Simulation summary

compound & space group & system & theory & remark & result & experiment \\
\hline
ZrO2 & Pca21 & - & PBE & - & theoretical energy gap 3.84 eV & ZrO2 (phase not stated): band gap = 5.8 eV \\
RuIrCo$_{2}$ & No. 12 & - & PBE & doubtful & magnetization M 0.63 μ_B/atom & - \\
TlAlAs2 & P4/mmm & at 4.5 GPa & r2SCAN & - & V/N 20.6 Å^3/atom & - \\
MnFeAl2 & P4/mmm & -0.5% uniaxial strain along [100] & PET-OMat-S (machine-learned potential) & - & V/N 12.3 Å^3/atom & - \\
YScAl$_{2}$N$_{4}$ & No. 10 & -0.5% biaxial strain in the (001) plane & GW (G0W0@PBE) & - & theoretical energy gap 1.44 eV & - \\
GeBiGaTe$_{4}$ & No. 160 & - & LDA & - & mean density of states in a window of roughly ±0.2 eV centred on E$_{F}$ 0.276 states/eV per atom & - \\
HgZnTe$_{2}$ & No. 156 & +1.5% uniaxial strain along [0001], other dimensions held & PBE & without LO-TO splitting & highest phonon wavenumber at q = 0 (without LO–TO splitting) 168 cm-1 & - \\
Ga$_{4}$TeSe$_{2}$S & No. 156 & -1.5% biaxial strain in the (0001) plane & PET-MAD-S 1.6+D3(BJ) (machine-learned potential) & - & V/N 24.4 Å^3/atom & - \\